{"compound": "ThNiCsSe3", "space_group": "P-1", "method": "r2SCAN+rVV10 shifted to the HSE06 gap", "direct contribution to the absorption coefficient at 589 nm [per μm]": 9.6}
{"compound": "CeAgPa2O8", "space_group": "F222", "method": "r2SCAN shifted to the HSE06 gap", "direct contribution to the absorption coefficient at 589 nm [per μm]": 16}
{"compound": "C20H10Cl2N2O2", "space_group": "P-1", "method": "r2SCAN+rVV10 shifted to the HSE06 gap", "direct contribution to the absorption coefficient at 589 nm [per μm]": 5.4, "ideal solar cell efficiency for a 0.5 μm thick absorber with direct absorption only [%]": 19.0}
{"compound": "Ag5Mn2F12", "space_group": "C2/m", "method": "r2SCAN+U shifted to the HSE06 gap", "direct contribution to the absorption coefficient at 589 nm [per μm]": 10}
{"compound": "CuTlAsCl6", "space_group": "C2", "method": "r2SCAN+rVV10 shifted to the HSE06 gap", "direct contribution to the absorption coefficient at 589 nm [per μm]": 5.2}
{"compound": "Cs3CaAs2O8", "space_group": "C2/m", "method": "r2SCAN shifted to the HSE06 gap", "direct contribution to the absorption coefficient at 589 nm [per μm]": 2.0}
{"compound": "Sr2FeP3O12", "space_group": "C2/c", "method": "r2SCAN+U shifted to the HSE06 gap", "direct contribution to the absorption coefficient at 589 nm [per μm]": 12}
{"compound": "NaS3", "space_group": "P21/c", "method": "r2SCAN shifted to the HSE06 gap", "direct contribution to the absorption coefficient at 589 nm [per μm]": 24}
{"compound": "Sr4RhBr5", "space_group": "C2/m", "method": "r2SCAN+rVV10 shifted to the HSE06 gap", "direct contribution to the absorption coefficient at 589 nm [per μm]": 12}
{"compound": "NpK2RbS4", "space_group": "P2/m", "method": "r2SCAN+rVV10 shifted to the HSE06 gap", "direct contribution to the absorption coefficient at 589 nm [per μm]": 6.9}
{"compound": "KMnVS3", "space_group": "Cmcm", "method": "r2SCAN shifted to the HSE06 gap", "direct contribution to the absorption coefficient at 589 nm [per μm]": 16}
{"compound": "Sn2UK2S6", "space_group": "C2/m", "method": "r2SCAN+rVV10 shifted to the HSE06 gap", "direct contribution to the absorption coefficient at 589 nm [per μm]": 15}
{"compound": "Cs2(C6HO4Cl2)2(C6H2O4Cl2)·6H2O", "space_group": "P-1", "method": "r2SCAN+rVV10 shifted to the HSE06 gap", "direct contribution to the absorption coefficient at 589 nm [per μm]": 14}
{"compound": "Ag5F7", "space_group": "P-1", "method": "r2SCAN shifted to the HSE06 gap", "direct contribution to the absorption coefficient at 589 nm [per μm]": 26}
{"compound": "TiCr2K2S6", "space_group": "C2/m", "method": "r2SCAN shifted to the HSE06 gap", "direct contribution to the absorption coefficient at 589 nm [per μm]": 12}
{"compound": "TiNa2Sb2S6", "space_group": "C2/m", "method": "r2SCAN shifted to the HSE06 gap", "direct contribution to the absorption coefficient at 589 nm [per μm]": 28}
{"compound": "Ca2SnTe3", "space_group": "Immm", "method": "r2SCAN+rVV10 shifted to the HSE06 gap", "direct contribution to the absorption coefficient at 589 nm [per μm]": 26}
{"compound": "SrMn3As3O12", "space_group": "Imma", "method": "r2SCAN+U shifted to the HSE06 gap", "direct contribution to the absorption coefficient at 589 nm [per μm]": 7.9}
{"compound": "RbSeS2", "space_group": "P1", "method": "r2SCAN+rVV10 shifted to the HSE06 gap", "direct contribution to the absorption coefficient at 589 nm [per μm]": 6.1}
{"compound": "PaNaI4", "space_group": "C2/m", "method": "r2SCAN+rVV10 shifted to the HSE06 gap", "direct contribution to the absorption coefficient at 589 nm [per μm]": 4.9}
{"compound": "HfBaSe3", "space_group": "P-1", "method": "r2SCAN+rVV10 shifted to the HSE06 gap", "direct contribution to the absorption coefficient at 589 nm [per μm]": 7.7}
{"compound": "SnCaSe2", "space_group": "P4/nmm", "method": "r2SCAN+rVV10 shifted to the HSE06 gap", "direct contribution to the absorption coefficient at 589 nm [per μm]": 42, "ideal solar cell efficiency for a 0.5 μm thick absorber with direct absorption only [%]": 20.1}
{"compound": "Sr3Fe2CmO8", "space_group": "Amm2", "method": "r2SCAN+U shifted to the HSE06 gap", "direct contribution to the absorption coefficient at 589 nm [per μm]": 25}
{"compound": "IrMg3H5", "space_group": "C2", "method": "r2SCAN shifted to the HSE06 gap", "direct contribution to the absorption coefficient at 589 nm [per μm]": 14}